DFT results

monoclinic HfO2 [P21/c], Al on Hf's site next to S on O's site, charge -1, on the O site with 4 Hf at 2.14 to 2.25 Å
functional: r2SCAN
remark: such values missed their lab check, which had only other elements; the frozen core may make Hf's shifts 10 to 20% too large
initial-state Hf 4f binding-energy shift from the perfect crystal (one atom 3.1 Å from the defect's centre): -0.33 eV
initial-state Hf 4f binding-energy shift from the perfect crystal (one atom 3.2 Å from the defect's centre): -0.49 eV
initial-state Hf 4f binding-energy shift from the perfect crystal (one atom 3.4 Å from the defect's centre): -0.25 eV
initial-state Hf 4f binding-energy shift from the perfect crystal (one atom 3.7 Å from the defect's centre): -0.34 eV
initial-state Hf 4f binding-energy shift from the perfect crystal (one atom 4.1 Å from the defect's centre): -0.38 eV